Calculated properties

BiTl2AsTe4 [P2/m, No. 10] by r²SCAN+rVV10 => nearest neighbours (As–Te) 2.95 Å, nearest neighbours (Bi–Te) 3.12 Å, nearest neighbours (Tl–Te) 3.30 Å
chromium manganese iron nitride Cr2MnFeN [P4/mmm, No. 123] by r2SCAN meta-GGA => mean Bader basin volume (Cr) 11.4 Å³, mean Bader basin volume (Mn) 14.0 Å³, mean Bader basin volume (Fe) 12.2 Å³, mean Bader basin volume (N) 8.9 Å³